Computed values

Task: estimate the PBE result for K2Th5Si12 (Immm).
Answer: V/N 22.5 Å³ per atom

Q: What does r²SCAN give for ReB2-type OsB2?
A: The formation enthalpy is -0.22 eV atom⁻¹.

Q: What does PBEsol give for the cation-first In2PAs-on-Al3GaSb4 heterojunction at a strain of −1%?
A: The magnitude of the barrier-layer strain ε_b is 1.71 %.

Q: What does r2SCAN+D4 give for the (10-11) surface of Cu2HfBr6 (R-3)?
A: The ionization potential is 6.07 eV.

Q: What does r²SCAN give for SrBe2Si2O7 (#31)?
A: The bulk elastic modulus is 81 GPa.

Q: What does r2SCAN+rVV10 give for NiHf2S6 (#164)?
A: The V/N is 20.3 Å³ per atom.

Q: What does the study of adsorption in BEEF-vdW (on RPBE's structures) give for the (10-10) face of ordered W0.5Mo0.5C (#187)?
A: The standard deviation of the nitrogen adsorption energy over the BEEF-vdW ensemble is 0.25 eV.

Task: estimate the effective-mass theory with HSE06 parameters and dopant level result for GaAs with 2.2×10¹³ cm⁻³ Ge at +0.5% strain.
Answer: E_B 26.8 meV and √⟨r²⟩ 3.57 nm

Q: What does PBE give for the (111) face of TaPt (#63)?
A: The specific surface energy is 1.98 J m⁻².

Task: estimate the r2SCAN+rVV10 result for Hf5Pt4Bi (#59).
Answer: D_calc 15.45 g/cm^3, E_compound − E_competing phases 48 meV/atom, atomisation energy per atom 7.02 eV atom⁻¹ and density of states at the Fermi level 0.61 per eV per atom

Task: estimate the r²SCAN result for La2Pa6As7 (#225).
Answer: formation enthalpy -1.08 eV atom⁻¹

Q: What does VASP (PBE) give for the (001) surface of Sn-containing Ge at a relative Cl chemical potential of −0.02 eV?
A: The surface energy (E_surf) is 0.186 J m⁻², the average of the surface stress is -0.123 N/m, the distance from a phase boundary is 0.63 eV and the energy change upon segregation ΔE_seg is -0.224 eV.